Calculations on ScTiCu4GaAl (#123) with PBEsol yield an average DOS within approximately ±0.4 eV of the Fermi level of 0.318 states/eV per atom.

Calculations on In2PAs (#156) with PBEsol yield an average DOS within approximately ±0.4 eV of the Fermi level of 0.396 states/eV per atom.

Calculations on Cd4FeOTe3Se (P1) with PBEsol yield an average DOS within approximately ±0.4 eV of the Fermi level of 0.343 states/eV per atom, an electron spin polarization in an energy window around EF of -82.54 %, a largest single-site spin moment (m_max) of 3.128 μ_B and an energy of mixing ΔE_mix (reference states: Cd4FeOSe4 and Cd4FeOTe4, both in space group I-4) of 3.536 meV/atom.

Calculations on a neutral selenium vacancy (V_Se) (site 3 of 8) in TiSn2PtSe8 (#1) (24-site supercell) with HSE06 yield an average DOS within approximately ±0.4 eV of the Fermi level of 0.122 states/eV per atom.